DFT results

gaseous Mg(SH), name: (sulfanyl)magnesium / ωB97X-D3(BJ) / Mg–S separation 2.307 Å
copper (Fm-3m, no. 225), Mg-S complex formed by replacing two Cu atoms with one Mg and one S, 108 atoms in the defect-free supercell / r²SCAN / Mg–S interatomic distance (most energetically favourable geometry identified) 2.63 Å